DFT results

r²SCAN gives Nb<sub>3</sub>Co [Pm-3n] a current spin polarization (I<sub>maj</sub> − I<sub>min</sub>)/(I<sub>maj</sub> + I<sub>min</sub>) of 0.00 %, a smallest unscreened plasma frequency for any polarisation direction of 2.96 eV, a free-carrier plasma frequency along the direction where it is highest of 2.96 eV, a ρλ product of 18.2 10⁻¹⁶ Ω m², a (ρλ)_min (best transport axis) of 18.2 10⁻¹⁶ Ω m² and a ρ<sub>0λ</sub> along the worst transport axis of 18.2 10⁻¹⁶ Ω m².
r2SCAN+rVV10 gives HfAs<sub>2</sub> [Pnma] a current spin polarization (I<sub>maj</sub> − I<sub>min</sub>)/(I<sub>maj</sub> + I<sub>min</sub>) of 0.00 %, an rms group velocity of electrons at the Fermi energy of 4.45 10⁵ m/s, a smallest unscreened plasma frequency for any polarisation direction of 1.13 eV, a ρλ product of 94.6 10⁻¹⁶ Ω m², a (ρλ)_min (best transport axis) of 62.1 10⁻¹⁶ Ω m² and a ρ<sub>0λ</sub> along the worst transport axis of 165.5 10⁻¹⁶ Ω m².
r2SCAN+rVV10 gives YNi<sub>2</sub>Ga<sub>2</sub> [I4/mmm] a current spin polarization (I<sub>maj</sub> − I<sub>min</sub>)/(I<sub>maj</sub> + I<sub>min</sub>) of 0.00 %, an rms group velocity of electrons at the Fermi energy of 5.22 10⁵ m/s, a smallest unscreened plasma frequency for any polarisation direction of 4.84 eV, a ρλ product of 11.6 10⁻¹⁶ Ω m², a (ρλ)_min (best transport axis) of 11.3 10⁻¹⁶ Ω m² and a ρ<sub>0λ</sub> along the worst transport axis of 12.1 10⁻¹⁶ Ω m².
r2SCAN+rVV10 gives TaCo<sub>3</sub>Ga<sub>2</sub> [P-3m1] a current spin polarization (I<sub>maj</sub> − I<sub>min</sub>)/(I<sub>maj</sub> + I<sub>min</sub>) of 91 %, an rms group velocity of electrons at the Fermi energy of 3.18 10⁵ m/s, a smallest unscreened plasma frequency for any polarisation direction of 2.02 eV, a ρλ product of 40.7 10⁻¹⁶ Ω m², a (ρλ)_min (best transport axis) of 39.7 10⁻¹⁶ Ω m² and a ρ<sub>0λ</sub> along the worst transport axis of 41.2 10⁻¹⁶ Ω m².
r²SCAN gives Ba<sub>2</sub>Al [C2/m] a current spin polarization (I<sub>maj</sub> − I<sub>min</sub>)/(I<sub>maj</sub> + I<sub>min</sub>) of 0.00 %, a smallest unscreened plasma frequency for any polarisation direction of 1.54 eV, a free-carrier plasma frequency along the direction where it is highest of 2.26 eV, a ρλ product of 32.0 10⁻¹⁶ Ω m², a (ρλ)_min (best transport axis) of 21.8 10⁻¹⁶ Ω m² and a ρ<sub>0λ</sub> along the worst transport axis of 44.9 10⁻¹⁶ Ω m².
r²SCAN gives Na2In3Ge [Cm] a current spin polarization (I<sub>maj</sub> − I<sub>min</sub>)/(I<sub>maj</sub> + I<sub>min</sub>) of 0.00 %, a smallest unscreened plasma frequency for any polarisation direction of 3.16 eV, a free-carrier plasma frequency along the direction where it is highest of 4.32 eV, a ρλ product of 27.5 10⁻¹⁶ Ω m², a (ρλ)_min (best transport axis) of 20.6 10⁻¹⁶ Ω m² and a ρ<sub>0λ</sub> along the worst transport axis of 36.3 10⁻¹⁶ Ω m².
r2SCAN+rVV10 gives Pd3Bi2S2 [I213] a current spin polarization (I<sub>maj</sub> − I<sub>min</sub>)/(I<sub>maj</sub> + I<sub>min</sub>) of 0.00 %, an rms group velocity of electrons at the Fermi energy of 6.71 10⁵ m/s, a smallest unscreened plasma frequency for any polarisation direction of 3.44 eV, a ρλ product of 29.0 10⁻¹⁶ Ω m², a (ρλ)_min (best transport axis) of 29.0 10⁻¹⁶ Ω m² and a ρ<sub>0λ</sub> along the worst transport axis of 29.0 10⁻¹⁶ Ω m².
r²SCAN gives Cu<sub>2</sub>HfGa [Fm-3m] a current spin polarization (I<sub>maj</sub> − I<sub>min</sub>)/(I<sub>maj</sub> + I<sub>min</sub>) of 0.00 %, a smallest unscreened plasma frequency for any polarisation direction of 5.97 eV, a free-carrier plasma frequency along the direction where it is highest of 5.97 eV, a ρλ product of 11.9 10⁻¹⁶ Ω m², a (ρλ)_min (best transport axis) of 11.9 10⁻¹⁶ Ω m² and a ρ<sub>0λ</sub> along the worst transport axis of 11.9 10⁻¹⁶ Ω m².
r²SCAN gives ScPt<sub>2</sub> [Fd-3m] a current spin polarization (I<sub>maj</sub> − I<sub>min</sub>)/(I<sub>maj</sub> + I<sub>min</sub>) of 0.00 %, a smallest unscreened plasma frequency for any polarisation direction of 3.90 eV, a free-carrier plasma frequency along the direction where it is highest of 3.90 eV, a ρλ product of 13.0 10⁻¹⁶ Ω m², a (ρλ)_min (best transport axis) of 13.0 10⁻¹⁶ Ω m² and a ρ<sub>0λ</sub> along the worst transport axis of 13.0 10⁻¹⁶ Ω m².
r2SCAN+rVV10 gives Pd4Pt4Sn [I4/mmm] a current spin polarization (I<sub>maj</sub> − I<sub>min</sub>)/(I<sub>maj</sub> + I<sub>min</sub>) of 0.00 %, an rms group velocity of electrons at the Fermi energy of 4.12 10⁵ m/s, a smallest unscreened plasma frequency for any polarisation direction of 5.24 eV, a ρλ product of 7.9 10⁻¹⁶ Ω m², a (ρλ)_min (best transport axis) of 6.7 10⁻¹⁶ Ω m² and a ρ<sub>0λ</sub> along the worst transport axis of 8.6 10⁻¹⁶ Ω m².
r²SCAN predicts that V<sub>3</sub>B<sub>4</sub> [Immm] has a current spin polarization (I<sub>maj</sub> − I<sub>min</sub>)/(I<sub>maj</sub> + I<sub>min</sub>) of 0.00 %, a smallest unscreened plasma frequency for any polarisation direction of 4.60 eV, a free-carrier plasma frequency along the direction where it is highest of 5.21 eV, a ρλ product of 9.7 10⁻¹⁶ Ω m², a (ρλ)_min (best transport axis) of 8.1 10⁻¹⁶ Ω m² and a ρ<sub>0λ</sub> along the worst transport axis of 10.9 10⁻¹⁶ Ω m².
r²SCAN gives AcNi<sub>2</sub>Sn<sub>2</sub> [Fddd] a current spin polarization (I<sub>maj</sub> − I<sub>min</sub>)/(I<sub>maj</sub> + I<sub>min</sub>) of 0.00 %, a smallest unscreened plasma frequency for any polarisation direction of 3.02 eV, a free-carrier plasma frequency along the direction where it is highest of 3.53 eV, a ρλ product of 17.4 10⁻¹⁶ Ω m², a (ρλ)_min (best transport axis) of 14.6 10⁻¹⁶ Ω m² and a ρ<sub>0λ</sub> along the worst transport axis of 22.9 10⁻¹⁶ Ω m².
r²SCAN gives Ba<sub>2</sub>Ag<sub>3</sub>Hg<sub>2</sub> [Cmcm] a current spin polarization (I<sub>maj</sub> − I<sub>min</sub>)/(I<sub>maj</sub> + I<sub>min</sub>) of 0.00 %, a smallest unscreened plasma frequency for any polarisation direction of 2.70 eV, a free-carrier plasma frequency along the direction where it is highest of 3.73 eV, a ρλ product of 24.9 10⁻¹⁶ Ω m², a (ρλ)_min (best transport axis) of 18.9 10⁻¹⁶ Ω m² and a ρ<sub>0λ</sub> along the worst transport axis of 35.5 10⁻¹⁶ Ω m².
r²SCAN gives ordered Hf<sub>0.5</sub>Zr<sub>1.5</sub>C [P-3m1] a current spin polarization (I<sub>maj</sub> − I<sub>min</sub>)/(I<sub>maj</sub> + I<sub>min</sub>) of 0.00 %, a smallest unscreened plasma frequency for any polarisation direction of 2.03 eV, a free-carrier plasma frequency along the direction where it is highest of 3.10 eV, a ρλ product of 21.0 10⁻¹⁶ Ω m², a (ρλ)_min (best transport axis) of 18.2 10⁻¹⁶ Ω m² and a ρ<sub>0λ</sub> along the worst transport axis of 30.1 10⁻¹⁶ Ω m².
r²SCAN predicts that HfTaC2 [R-3m] has a current spin polarization (I<sub>maj</sub> − I<sub>min</sub>)/(I<sub>maj</sub> + I<sub>min</sub>) of 0.00 %, a smallest unscreened plasma frequency for any polarisation direction of 5.06 eV, a free-carrier plasma frequency along the direction where it is highest of 5.13 eV, a ρλ product of 15.5 10⁻¹⁶ Ω m², a (ρλ)_min (best transport axis) of 14.9 10⁻¹⁶ Ω m² and a ρ<sub>0λ</sub> along the worst transport axis of 16.9 10⁻¹⁶ Ω m².
r²SCAN predicts that Mg<sub>2</sub>RuSn [P6<sub>3</sub>/mmc] has a current spin polarization (I<sub>maj</sub> − I<sub>min</sub>)/(I<sub>maj</sub> + I<sub>min</sub>) of 0.00 %, a smallest unscreened plasma frequency for any polarisation direction of 3.34 eV, a free-carrier plasma frequency along the direction where it is highest of 4.94 eV, a ρλ product of 13.6 10⁻¹⁶ Ω m², a (ρλ)_min (best transport axis) of 12.2 10⁻¹⁶ Ω m² and a ρ<sub>0λ</sub> along the worst transport axis of 17.5 10⁻¹⁶ Ω m².
r²SCAN predicts that Ag3GeS4 [I-42m] has a current spin polarization (I<sub>maj</sub> − I<sub>min</sub>)/(I<sub>maj</sub> + I<sub>min</sub>) of 0.00 %, a smallest unscreened plasma frequency for any polarisation direction of 2.05 eV, a free-carrier plasma frequency along the direction where it is highest of 2.25 eV, a ρλ product of 22.3 10⁻¹⁶ Ω m², a (ρλ)_min (best transport axis) of 19.7 10⁻¹⁶ Ω m² and a ρ<sub>0λ</sub> along the worst transport axis of 30.5 10⁻¹⁶ Ω m².
r²SCAN predicts that ScHfSb [P4/nmm] has a current spin polarization (I<sub>maj</sub> − I<sub>min</sub>)/(I<sub>maj</sub> + I<sub>min</sub>) of 0.00 %, a smallest unscreened plasma frequency for any polarisation direction of 2.09 eV, a free-carrier plasma frequency along the direction where it is highest of 3.94 eV, a ρλ product of 15.9 10⁻¹⁶ Ω m², a (ρλ)_min (best transport axis) of 12.3 10⁻¹⁶ Ω m² and a ρ<sub>0λ</sub> along the worst transport axis of 38.2 10⁻¹⁶ Ω m².
r²SCAN gives Ba<sub>3</sub>Ta<sub>4</sub>O<sub>12</sub> [Im-3m] a current spin polarization (I<sub>maj</sub> − I<sub>min</sub>)/(I<sub>maj</sub> + I<sub>min</sub>) of 0.00 %.
r2SCAN+rVV10 predicts that Hf<sub>2</sub>Se<sub>3</sub> [Cc] has a current spin polarization (I<sub>maj</sub> − I<sub>min</sub>)/(I<sub>maj</sub> + I<sub>min</sub>) of 0.00 %, an rms group velocity of electrons at the Fermi energy of 4.48 10⁵ m/s, a smallest unscreened plasma frequency for any polarisation direction of 1.18 eV, a ρλ product of 23.2 10⁻¹⁶ Ω m², a (ρλ)_min (best transport axis) of 16.3 10⁻¹⁶ Ω m² and a ρ<sub>0λ</sub> along the worst transport axis of 131.6 10⁻¹⁶ Ω m².
r2SCAN+rVV10 gives Zr2Se3 [C2/m] a current spin polarization (I<sub>maj</sub> − I<sub>min</sub>)/(I<sub>maj</sub> + I<sub>min</sub>) of 0.00 %, an rms group velocity of electrons at the Fermi energy of 5.07 10⁵ m/s, a smallest unscreened plasma frequency for any polarisation direction of 2.97 eV, a ρλ product of 18.6 10⁻¹⁶ Ω m², a (ρλ)_min (best transport axis) of 16.2 10⁻¹⁶ Ω m² and a ρ<sub>0λ</sub> along the worst transport axis of 25.6 10⁻¹⁶ Ω m².
r²SCAN gives B2 CoGa [Pm-3m] a current spin polarization (I<sub>maj</sub> − I<sub>min</sub>)/(I<sub>maj</sub> + I<sub>min</sub>) of 0.00 %, a smallest unscreened plasma frequency for any polarisation direction of 4.61 eV, a free-carrier plasma frequency along the direction where it is highest of 4.61 eV, a ρλ product of 13.4 10⁻¹⁶ Ω m², a (ρλ)_min (best transport axis) of 13.4 10⁻¹⁶ Ω m² and a ρ<sub>0λ</sub> along the worst transport axis of 13.4 10⁻¹⁶ Ω m².
r²SCAN predicts that Mo<sub>2</sub>RuB<sub>2</sub> [Pnnm] has a current spin polarization (I<sub>maj</sub> − I<sub>min</sub>)/(I<sub>maj</sub> + I<sub>min</sub>) of 0.00 %, a smallest unscreened plasma frequency for any polarisation direction of 2.86 eV, a free-carrier plasma frequency along the direction where it is highest of 4.08 eV, a ρλ product of 12.4 10⁻¹⁶ Ω m², a (ρλ)_min (best transport axis) of 8.9 10⁻¹⁶ Ω m² and a ρ<sub>0λ</sub> along the worst transport axis of 20.9 10⁻¹⁶ Ω m².
r²SCAN predicts that Ba4OF3 [R-3m] has a current spin polarization (I<sub>maj</sub> − I<sub>min</sub>)/(I<sub>maj</sub> + I<sub>min</sub>) of 0.00 %, a smallest unscreened plasma frequency for any polarisation direction of 1.54 eV, a free-carrier plasma frequency along the direction where it is highest of 3.04 eV, a ρλ product of 29.6 10⁻¹⁶ Ω m², a (ρλ)_min (best transport axis) of 22.8 10⁻¹⁶ Ω m² and a ρ<sub>0λ</sub> along the worst transport axis of 73.4 10⁻¹⁶ Ω m².
r²SCAN predicts that Ba<sub>2</sub>Ni<sub>3</sub>N<sub>2</sub> [Aea2] has a current spin polarization (I<sub>maj</sub> − I<sub>min</sub>)/(I<sub>maj</sub> + I<sub>min</sub>) of -11 %, a smallest unscreened plasma frequency for any polarisation direction of 0.65 eV, a free-carrier plasma frequency along the direction where it is highest of 3.43 eV, a ρλ product of 34.4 10⁻¹⁶ Ω m², a (ρλ)_min (best transport axis) of 13.7 10⁻¹⁶ Ω m² and a ρ<sub>0λ</sub> along the worst transport axis of 333.0 10⁻¹⁶ Ω m².
r²SCAN gives Cs4BaI5 [I4/m] a current spin polarization (I<sub>maj</sub> − I<sub>min</sub>)/(I<sub>maj</sub> + I<sub>min</sub>) of 0.00 %, a smallest unscreened plasma frequency for any polarisation direction of 1.54 eV, a free-carrier plasma frequency along the direction where it is highest of 2.04 eV, a ρλ product of 59.3 10⁻¹⁶ Ω m², a (ρλ)_min (best transport axis) of 43.7 10⁻¹⁶ Ω m² and a ρ<sub>0λ</sub> along the worst transport axis of 72.1 10⁻¹⁶ Ω m².
r²SCAN predicts that Sc<sub>2</sub>PdGe [P2<sub>1</sub>/m] has a current spin polarization (I<sub>maj</sub> − I<sub>min</sub>)/(I<sub>maj</sub> + I<sub>min</sub>) of 0.00 %, a smallest unscreened plasma frequency for any polarisation direction of 0.82 eV, a free-carrier plasma frequency along the direction where it is highest of 2.72 eV, a ρλ product of 68.5 10⁻¹⁶ Ω m², a (ρλ)_min (best transport axis) of 34.3 10⁻¹⁶ Ω m² and a ρ<sub>0λ</sub> along the worst transport axis of 171.1 10⁻¹⁶ Ω m².
r²SCAN gives Li<sub>2</sub>CuSn [F-43m] a current spin polarization (I<sub>maj</sub> − I<sub>min</sub>)/(I<sub>maj</sub> + I<sub>min</sub>) of 0.00 %, a smallest unscreened plasma frequency for any polarisation direction of 6.87 eV, a free-carrier plasma frequency along the direction where it is highest of 6.87 eV, a ρλ product of 11.1 10⁻¹⁶ Ω m², a (ρλ)_min (best transport axis) of 11.1 10⁻¹⁶ Ω m² and a ρ<sub>0λ</sub> along the worst transport axis of 11.1 10⁻¹⁶ Ω m².
r²SCAN gives SrCu2Ga [R-3m] a current spin polarization (I<sub>maj</sub> − I<sub>min</sub>)/(I<sub>maj</sub> + I<sub>min</sub>) of 0.00 %, a smallest unscreened plasma frequency for any polarisation direction of 2.39 eV, a free-carrier plasma frequency along the direction where it is highest of 6.87 eV, a ρλ product of 12.6 10⁻¹⁶ Ω m², a (ρλ)_min (best transport axis) of 9.2 10⁻¹⁶ Ω m² and a ρ<sub>0λ</sub> along the worst transport axis of 47.3 10⁻¹⁶ Ω m².
r²SCAN gives Ti<sub>8</sub>C<sub>4</sub>N<sub>3</sub> [C2/m] a current spin polarization (I<sub>maj</sub> − I<sub>min</sub>)/(I<sub>maj</sub> + I<sub>min</sub>) of 0.00 %, a smallest unscreened plasma frequency for any polarisation direction of 3.31 eV, a free-carrier plasma frequency along the direction where it is highest of 3.85 eV, a ρλ product of 17.7 10⁻¹⁶ Ω m², a (ρλ)_min (best transport axis) of 15.9 10⁻¹⁶ Ω m² and a ρ<sub>0λ</sub> along the worst transport axis of 19.4 10⁻¹⁶ Ω m².
r2SCAN+rVV10 predicts that Co<sub>2</sub>SbTe<sub>2</sub> [P6<sub>3</sub>/mmc] has a current spin polarization (I<sub>maj</sub> − I<sub>min</sub>)/(I<sub>maj</sub> + I<sub>min</sub>) of 0.00 %, an rms group velocity of electrons at the Fermi energy of 4.93 10⁵ m/s, a smallest unscreened plasma frequency for any polarisation direction of 2.35 eV, a ρλ product of 15.9 10⁻¹⁶ Ω m², a (ρλ)_min (best transport axis) of 12.1 10⁻¹⁶ Ω m² and a ρ<sub>0λ</sub> along the worst transport axis of 42.6 10⁻¹⁶ Ω m².
r2SCAN+rVV10 gives Nb3SeS3 [P21/m] a current spin polarization (I<sub>maj</sub> − I<sub>min</sub>)/(I<sub>maj</sub> + I<sub>min</sub>) of 0.00 %, an rms group velocity of electrons at the Fermi energy of 2.39 10⁵ m/s, a smallest unscreened plasma frequency for any polarisation direction of 0.75 eV, a ρλ product of 44.2 10⁻¹⁶ Ω m², a (ρλ)_min (best transport axis) of 20.9 10⁻¹⁶ Ω m² and a ρ<sub>0λ</sub> along the worst transport axis of 169.5 10⁻¹⁶ Ω m².